First-principles data

AuCu2GaS4 (I-42m) was studied in HSE06 hybrid DFT (remark: doubtful: it includes the strain energy of another functional's geometry), where its heat of formation equals -0.27 eV/atom. Ba2Al3GaSe8 (Pm) was studied in rSCAN (remark: doubtful: it includes the strain energy of another functional's geometry), where its heat of formation equals -1.46 eV/atom.